| Formula | Symmetry | System | Method | Remark | Result |
|---|---|---|---|---|---|
| monoclinic HfO2 | P21/c | C on O's site, on the O site with 3 Hf neighbours at a mean 2.08 Å, net spin 0 μB at charge +2 and 1 μB at charge +1, in a metastable form at charge +2 | HISS | one charge is never the lowest (negative U); the spin is unsure; a lower electronic state was found; such values missed their lab check | vertical emission energy if radiative (electron capture at charge +2) 1.97 eV; vertical photoionization energy (electron release from charge +1) 4.62 eV |
| C–Na pair (neutral atoms, isolated) | - | lowest electronic state found, relative to the separate atoms | scalar-relativistic LDA | not checked against measurements | interaction energy (0.7 Å apart) 64.25 eV; interaction energy (0.8 Å apart) 39.64 eV; interaction energy (0.9 Å apart) 25.62 eV; interaction energy (1 Å apart) 17.29 eV; interaction energy (1.1 Å apart) 11.96 eV; interaction energy (1.2 Å apart) 8.272 eV |
| short-circuited capacitor of tetragonal P4mm BaTiO3(001) with Rh-terminated RhAl(001) electrodes | - | 16 cation planes thick, ending in TiO2 below and BaO above, CsCl-type RhAl strained to fit the film, abrupt single-domain model, polarized toward the top interface | RPBE on r2SCAN+rVV10 geometries | the same calculation in HSE06 missed its lab check; the electrode is strained by up to 5.7%; a band edge may be pinned at the Fermi level | electron barrier (interface that the polarization points away from) 0.26 eV; electron barrier (interface that the polarization points toward) 0.42 eV; hole barrier (interface that the polarization points away from) 1.66 eV; hole barrier (interface that the polarization points toward) 1.49 eV |
| CHCNCH adsorbed on Ru(10-11) | - | - | rev-vdW-DF2 | this method missed its lab check | formation energy (against CH4(g), NH3(g) and H2(g)) 3.42 eV |
| bcc W(110) / 7 atomic planes of N-terminated rock-salt TiN(111) / fcc Cu(111) junction | - | listed from the bottom up, matched at 10:9:12 surface cells, strained by up to 2.2%, each crystal's close-packed rows turned from the last one's by 0° then 29° | r2SCAN | this method missed its lab check; an idealized interface | work of adhesion (between the lower W and the TiN) 4.83 J/m²; work of adhesion (between the TiN and the upper Cu) 2.10 J/m² |
| c-Si | - | Al substitutional next to an O interstitial defect (Al_Si–O_i), charge 0, spin 1/2, about Cs symmetry, nucleus: Si with 4 Si at 2.31 to 2.36 Å, 2.31 Å from the atom with the most spin | HSE06 | this charge is never the stable one; probably depends on the cell's size; sensitive to the k-mesh | net spin on the atom (in its Voronoi cell) 0.041 electrons; net s spin on the atom (in its PAW sphere) 0.001 electrons; net p spin on the atom (in its PAW sphere) 0.013 electrons; net d spin on the atom (in its PAW sphere) 0.005 electrons |
| 2,2,6,6-tetramethyl-3,5-heptanedione (enol) adsorbed on amorphous SiO2 with 2.1 OSiMe3 and 2.1 OH per nm² | - | coverage 0.69 per nm², reacted: C12H23O2 (with CH3 from the surface, on Si) | HSE06-D3//r2SCAN+rVV10 | not checked against measurements; one small patch, and a learned potential made the glass; the surface is metastable, as it has a lower form; other products may be lower | reactive adsorption energy from the gas (negative if exothermic) -1.17 eV |
| the transition state of the gas-phase reaction Si(CH3)3(OCH3) + cyclo[OSiH2OSiH2] → Si(CH3)3(OSiH2OSiH2OCH3) | - | singlet path; second reactant: a molecular model of a siloxane ring of two Si; surface modeled: silica | ωB97X-D3(BJ) | - | Si-O distance (longer forming bond) 1.89 Å; Si-O Mayer bond order (longer forming bond) 0.62 |